Calculated properties

r2SCAN+rVV10 gives the reaction AsH3(g) + Cl* → AsH2* + HCl(g) (exchange with a surface group; the molecule's H atom bonds to the surface group's Cl atom, and the rest of the molecule stays on the surface) at a surface Al atom on otherwise pristine AlAs(110) surface (H adsorbed on a neighboring As atom, simulation cell of 1.36 nm²) (remark: the saddle may be that of another motion; charges from the smooth valence density) a Bader charge of the reacting Al atom at the transition state of 1.98 e, a Bader charge of the reacting Cl atom at the transition state of -0.41 e, a Bader charge of the reacting As atom at the transition state of -0.16 e and a Bader charge of the reacting H atom at the transition state of 0.36 e.
r2SCAN+rVV10 predicts that the reaction WCl5 → WCl4* + Cl* (dissociative adsorption) on bare Al(111) (1.10 nm² cell) has a Bader charge of the reacting Al atom at the transition state of 0.46 e, a Bader charge of the reacting W atom at the transition state of 0.43 e and a Bader charge of the reacting Cl atom at the transition state of -0.81 e.